{"compound": "diamond cubic Si", "space_group": "Fd-3m", "system": "N on Si's site next to a vacancy of Si, net spin 0 μB at charge +1 and 1 μB at charge 0", "method": "HISS", "remark": "the carrier changes its orbital on the way; from an extrapolated curve; such barriers missed their lab check, and real ones can be far lower", "classical barrier to electron trapping by the defect in charge state +1, from configuration-coordinate curves [eV]": 1.12}
{"compound": "WSi2 (tungsten silicide)", "space_group": "I4/mmm", "system": "vacancy-assisted Sn migration, substituting for Si, as a complex with a vacant Si site", "method": "r2SCAN meta-GGA", "QB(Sn, TS) from Bader charge analysis [e]": 0.22, "magnetic moment of Sn at the transition state [μ_B]": 0.0, "relaxation volume at the saddle point [Å^3]": 8.7, "d_min(Sn-Si) at the TS [Å]": 2.65, "d_min(Sn-W) at the TS [Å]": 2.66}
{"compound": "Co", "space_group": "P6_3/mmc", "system": "free-standing [2-1-10] nanowire (d = 0.61 nm), 7 atoms per period", "method": "RPBE on rescaled PBEsol geometries", "max. site magnetic moment [μ_B]": 1.93, "lowest site magnetic moment (largest moment taken as positive) [μ_B]": 1.76, "sum of local magnetic moments per 7-atom cell [μ_B]": 13.02}
{"compound": "reduced-density amorphous InGaZnO4 (ρ = 4.75 g cm⁻³)", "system": "O atom (bonded to 1 Ga and 2 Zn; 2.68 Å from the defect) at an O vacancy holding one H (charge -1; as H on metal; the missing O was bonded to 3 In; nearest metals In at 1.6 Å, In at 1.9 Å, In at 2.1 Å, Zn at 3.0 Å and Zn at 3.3 Å)", "method": "LAK on r²SCAN geometries", "remark": "such values missed their lab check; a learned potential made the glass; it may ionize in a larger cell; metals trap two of the electrons, and in HSE06 such forms are almost never as stable as charge +1; the sign means little, as η is near 1", "¹⁷O quadrupolar coupling constant C_Q [MHz]": 4.32}
{"compound": "TiC (titanium carbide)", "space_group": "Fm-3m", "system": "brittle cleavage parallel to the (311) crystallographic plane, cleavage between adjacent C and Ti planes spaced 0.65 Å apart", "method": "r2SCAN meta-GGA", "remark": "not checked against measurements; r2SCAN probably overstates the clean faces' magnetism", "rigid W_sep (both faces together, unrelaxed) [J m-2]": 8.87, "ideal cleavage strength (rigid separation) [GPa]": 51.8, "opening displacement at peak traction [Å]": 0.6, "ideal work of separation per severed bond (no relaxation) [eV]": 1.72}
{"compound": "aqueous reaction of the OH⁻ ion with Y(OH)2(H2O)–OSi(OH)3 (a molecular model of yttrium silicate) to cleave the Y–O linkage", "system": "reactants plus 3 explicit H2O, etchant conc. 1 M, hydrolysis route", "method": "ωB97M-V/SMD//B3LYP-D4", "remark": "this method missed its lab check; the metal has fewer neighbors than in many solids, so may react far more easily than its film; the metal may hold too few waters; ωB97M-V's barriers on metals are below measured ones; forms with a further bridge, which can be much lower, were left out", "gas-phase electronic contribution to the activation free energy at 25 °C [kJ mol⁻¹]": 25.7, "contribution of implicit solvation to the free energy of activation at 25 °C [kJ mol⁻¹]": 10.8, "ZPE correction to the activation free energy at 25 °C [kJ mol⁻¹]": -2.1, "thermal enthalpy part of the Gibbs energy barrier at 25 °C [kJ mol⁻¹]": -4.1, "entropic barrier −TΔS‡ at 25 °C [kJ mol⁻¹]": 6.8}
{"compound": "reaction Ru(chd)* → Ru* + chd* on Al-terminated RuAl(100) precovered with 9.3 Al per nm²", "system": "1.07 nm² cell, chd: 1,3-cyclohexadiene", "method": "r²SCAN+rVV10//rev-vdW-DF2", "remark": "the same calculation in rev-vdW-DF2 missed its lab check on clean surfaces' barriers; only an estimate, as no saddle converged; the clean surface's value is doubtful", "ETS(covered) − ETS(clean), both relative to the gas phase [eV]": -1.46}
{"compound": "gaseous ZrF4(SMe2)", "system": "name: (dimethyl sulfide)tetrafluorozirconium", "method": "ωB97M-V//ωB97X-D3(BJ)", "remark": "not checked against measurements", "ionization energy without geometry relaxation [eV]": 10.22, "ionization energy (adiabatic, cation in loosely held pieces) [eV]": 8.99, "adiabatic EA (anion relaxes to weakly associated fragments) [eV]": 0.61}
{"compound": "La interstitial in carbon-doped oxide (SiCOH) with CH3:Si = 2:3", "system": "charge state q = +1, electron chemical potential at midgap, average over the cells' most stable sites", "method": "r²SCAN+rVV10 on r²SCAN geometries", "remark": "not checked against measurements; the glass is a bond-switching model", "E_sol (ref. bulk La) [eV]": -1.15, "solution energy relative to a free lanthanum atom [eV]": -5.37}
{"compound": "dried amorphous SiO2, with strained, exposed Si and 1.4 free OH per nm²", "system": "band of the antisymmetric Si-O stretch of O bonded to two Si (one mode per cell) at the reacting site after the step O-H* + SiMe3(NMe2) → O-SiMe3* + HNMe2, 1.5 nm² cell", "method": "rev-vdW-DF2", "remark": "not checked against measurements; one small patch, and a learned potential made the glass; the product may have lower forms", "IIR per cell (E ⊥ surface) [km/mol]": 140}
{"compound": "c-[CH2CH2CH2CH2CH2] adsorbed on CoSi2(111) with Si termination", "method": "rev-vdW-DF2", "remark": "this method missed its lab check on binding energies", "Gibbs free energy change on adsorption (harmonic) at 200 °C and 10 Pa [eV]": 0.75, "Gibbs free energy change on adsorption (harmonic) at 300 °C and 10 Pa [eV]": 0.98, "Gibbs free energy change on adsorption (harmonic) at 400 °C and 10 Pa [eV]": 1.20}
{"compound": "2H-WS2 (P63/mmc) with V on 12.5% of the W sites (2.3×10²¹ cm⁻³)", "system": "bulk layered crystal, periodic array of neutral dopants, at the undoped r2SCAN+rVV10 lattice, no spin-orbit coupling", "method": "HSE06 on r²SCAN+rVV10 geometries", "remark": "not checked against measurements", "energy of the conduction valley at 0.25 of the way from K to H relative to the band edge (undoped host) [eV]": 0.125}
{"compound": "gas-phase dipolar dissociation e⁻ + NbCl5(NH3) → NbCl5⁻ + NH3⁺ + e⁻", "method": "ωB97M-V//ωB97X-D3(BJ)", "remark": "not checked against measurements", "Eth (thermochemical, 0 K) [eV]": 7.80}
{"compound": "amorphous In-Ga-Zn oxide (In:Ga:Zn = 5:1:6)", "system": "O atom (bonded to 2 In and 2 Zn at 1.97 to 2.12 Å), defect-free, quenched sample 3", "method": "r²SCAN with semicore states", "remark": "such values missed their lab check; a learned potential made the glass", "¹⁷O quadrupolar coupling constant C_Q [MHz]": -2.97}
{"compound": "β-Ga2O3", "space_group": "C2/m", "system": "Mn-on-Ga substitution (MnGa), charge 0, spin 2, on the Ga site with 6 O at a mean 2.00 Å, about C1 symmetry, nucleus: Mn with 6 O at 1.92 to 2.21 Å, part of the defect and with the most spin", "method": "HSE06 hybrid DFT", "remark": "not checked against measurements", "manganese-55 quadrupolar coupling constant [MHz]": -60.3, "quadrupolar asymmetry parameter ηQ": 0.21}
{"compound": "reaction Mo(N(CH3)2)4* → Mo(N(CH3)2)3* + N(CH3)2* on Si-terminated tetragonal MoSi2(112) precovered with 15.7 Si per nm²", "system": "slab area 1.65 × 10⁻¹⁴ cm² per cell", "method": "RPBE//rev-vdW-DF2", "remark": "the surface itself rearranges; an adsorbed state may be short-lived; the layer rearranges into a lower form than its reference; the barrier may be too high, as the path starts above the reactants' lowest state; the search may have missed a lower arrangement of the layer; the layer is metastable", "transition-state energy relative to the separately adsorbed products [eV]": 2.45}